Calculated properties

PET-OMAD-S (machine-learned potential) predicts that Ca5CdO6 in Cm (+0.75% uniaxial strain along [100]) has a mean atomic volume of 15.9 Å³/atom. WC predicts that LiInO2 in I41/amd (+3% biaxial strain in the (001) plane) has a mean atomic volume of 11.2 Å³/atom. MACE-MPA-0 (machine-learned potential) gives PdCo3Si4 in R3 (remark: without LO-TO splitting) a highest-frequency Γ mode without LO–TO splitting of 388 cm^-1. DFT (r2SCAN) predicts that HfZrN2O in Cm (+3% biaxial strain in the (010) plane) has a lattice parameter along the a axis of 14.10 Å, a cell parameter along the b axis of 3.207 Å, a c-axis length of 8.426 Å, a crystal density of 8.348 g cm⁻³, an average distance from each atom to its closest neighbor of 2.149 Å and a minimum distance from Hf to its nearest neighbors of 2.063 Å.